DFT results

hexagonal BaPdAs (P-6m2) / PET-OMat-S (machine-learned potential) / lowest optical phonon frequency at Γ (imaginary shown as negative): 71.14 1/cm
tetragonal Hf$_2$Ta$_2$CN$_3$ (P4mm) / DFT-PBEsol / lowest optical phonon frequency at Γ (imaginary shown as negative): 98.66 1/cm
rhombohedral ordered Hg$_{0.4}$Zn$_{0.6}$S$_{0.4}$Te$_{0.6}$ (R3m), (10-10) biaxial strain, ε = -1% / Stillinger-Weber (force field) / lowest optical phonon frequency at Γ (imaginary shown as negative): 29.44 1/cm
rhombohedral ScCuS$_2$ (R-3m) / PET-OMat-S (machine-learned potential) / lowest optical phonon frequency at Γ (imaginary shown as negative): 97.70 1/cm